According to DFT (r2SCAN), tetragonal CuHPY (space group P4/nmm) has a reflectance at 450 nm of 43 %, a reflectance at 550 nm of 44 %, a reflectance at 633 nm of 46 % and a reflectance at 650 nm of 47 %.
At the DFT (r2SCAN) level, orthorhombic AuLaPt (space group Imm2) shows a reflectance at 450 nm of 45 %, a reflectance at 550 nm of 42 %, a reflectance at 633 nm of 41 % and a reflectance at 650 nm of 41 %.
According to DFT (r2SCAN), monoclinic MgRuY (space group P21/c) has a reflectance at 450 nm of 56 %, a reflectance at 550 nm of 55 %, a reflectance at 633 nm of 58 % and a reflectance at 650 nm of 58 %.
According to r²SCAN+rVV10, tetragonal Bi2Zr (space group I4/mcm) has a reflectance at 450 nm of 56 %, a reflectance at 550 nm of 58 %, a reflectance at 633 nm of 58 % and a reflectance at 650 nm of 57 %.
According to DFT (r2SCAN), IrInSn2 (space group Cmcm) has a reflectance at 450 nm of 55 %, a reflectance at 550 nm of 56 %, a reflectance at 633 nm of 59 % and a reflectance at 650 nm of 58 %.
At the DFT (r2SCAN) level, tetragonal Ag4Pd2Sr (space group I4/mmm) shows a reflectance at 450 nm of 49 %, a reflectance at 550 nm of 57 %, a reflectance at 633 nm of 62 % and a reflectance at 650 nm of 64 %.
According to DFT (r2SCAN), tetragonal In6SrY (space group P4/mmm) has a reflectance at 450 nm of 72 %, a reflectance at 550 nm of 77 %, a reflectance at 633 nm of 77 % and a reflectance at 650 nm of 78 %.
At the DFT (r2SCAN) level, orthorhombic Al6MgRu5 (space group Immm) shows a reflectance at 450 nm of 45 %, a reflectance at 550 nm of 49 %, a reflectance at 633 nm of 54 % and a reflectance at 650 nm of 54 %.
According to DFT (r2SCAN), hexagonal C3Hf4Zn (space group P63/mmc) has a reflectance at 450 nm of 40 %, a reflectance at 550 nm of 35 %, a reflectance at 633 nm of 44 % and a reflectance at 650 nm of 47 %.
According to DFT (r2SCAN), rhombohedral Au4CuGeZn2 (space group R-3m) has a reflectance at 450 nm of 69 %, a reflectance at 550 nm of 73 %, a reflectance at 633 nm of 74 % and a reflectance at 650 nm of 73 %.
According to DFT (r2SCAN), tetragonal CaMg3Sn4Sr2 (space group P-4m2) has a reflectance at 450 nm of 52 %, a reflectance at 550 nm of 49 %, a reflectance at 633 nm of 45 % and a reflectance at 650 nm of 45 %.
According to DFT (r2SCAN), tetragonal Ga2NiRh (space group P4/mmm) has a reflectance at 450 nm of 52 %, a reflectance at 550 nm of 48 %, a reflectance at 633 nm of 49 % and a reflectance at 650 nm of 49 %.
According to DFT (r2SCAN), orthorhombic Al3La2Sn3 (space group Pmmm) has a reflectance at 450 nm of 66 %, a reflectance at 550 nm of 69 %, a reflectance at 633 nm of 71 % and a reflectance at 650 nm of 72 %.
At the DFT (r2SCAN) level, Y5Ag4Zn (space group P4/mmm) shows a reflectance at 450 nm of 36 %, a reflectance at 550 nm of 44 %, a reflectance at 633 nm of 51 % and a reflectance at 650 nm of 53 %.
According to DFT (r2SCAN), monoclinic Al4Ge4La3 (space group C2/m) has a reflectance at 450 nm of 52 %, a reflectance at 550 nm of 51 %, a reflectance at 633 nm of 55 % and a reflectance at 650 nm of 56 %.
According to DFT (r2SCAN), rhombohedral AlAu4Ga2Y (space group R-3m) has a reflectance at 450 nm of 60 %, a reflectance at 550 nm of 63 %, a reflectance at 633 nm of 65 % and a reflectance at 650 nm of 67 %.
According to DFT (r2SCAN), tetragonal AlPtRhTi (space group I-4m2) has a reflectance at 450 nm of 51 %, a reflectance at 550 nm of 53 %, a reflectance at 633 nm of 52 % and a reflectance at 650 nm of 51 %.
According to DFT (r2SCAN), Cr3RuN (space group Pm-3m) has a reflectance at 450 nm of 54 %, a reflectance at 550 nm of 63 %, a reflectance at 633 nm of 65 % and a reflectance at 650 nm of 65 %.
According to DFT (r2SCAN), rhombohedral Hf3N8NbSc4 (space group R-3m) has a reflectance at 450 nm of 10 %, a reflectance at 550 nm of 67 %, a reflectance at 633 nm of 82 % and a reflectance at 650 nm of 83 %.
According to DFT (r2SCAN), orthorhombic Ni3SiZn2 (space group Cmmm) has a reflectance at 450 nm of 38 %, a reflectance at 550 nm of 46 %, a reflectance at 633 nm of 53 % and a reflectance at 650 nm of 54 %.
According to DFT (r2SCAN), trigonal Hf6NO (space group P-31c) has a reflectance at 450 nm of 49 %, a reflectance at 550 nm of 49 %, a reflectance at 633 nm of 47 % and a reflectance at 650 nm of 47 %.
According to DFT (r2SCAN), tetragonal BaCu2Sb2 (space group P4/nmm) has a reflectance at 450 nm of 48 %, a reflectance at 550 nm of 39 %, a reflectance at 633 nm of 34 % and a reflectance at 650 nm of 33 %.
According to DFT (r2SCAN), tetragonal SeSiZr (space group P4/nmm) has a reflectance at 450 nm of 40 %, a reflectance at 550 nm of 42 %, a reflectance at 633 nm of 39 % and a reflectance at 650 nm of 38 %.
At the DFT (r2SCAN) level, cubic Co8MnS8 (space group Fm-3m) shows a reflectance at 450 nm of 55 %, a reflectance at 550 nm of 54 %, a reflectance at 633 nm of 55 % and a reflectance at 650 nm of 55 %.